Computed values

triclinic GaIn₅As₃PSb₂ (No. 1), (010)-plane biaxial strain: +1.2% by HSE06 => calculated bandgap energy 0.19 eV
tetragonal CdInF₂Cl (No. 99) by rVV10 => calculated bandgap energy 1.60 eV
AgGaSO5 (C2/c), on the lattice of AgInSO5 by DD-RSH-CAM => calculated bandgap energy 5.13 eV
monoclinic In₄NiCuAg₆ (No. 8) by HISS => calculated bandgap energy 0.00 eV
tetragonal AuAgZr (No. 107), at the lattice parameters of TiAgAu by AM05 => calculated bandgap energy 0.00 eV
rhombohedral Al₃GaSc₂ (No. 166) by PBEsol => calculated bandgap energy 0.00 eV
orthorhombic Ca₂AsF (No. 59), at the lattice parameters of Ca₂PF by r2SCAN => calculated bandgap energy 1.26 eV
CdAsP (I212121) by HSE06 => calculated bandgap energy 1.15 eV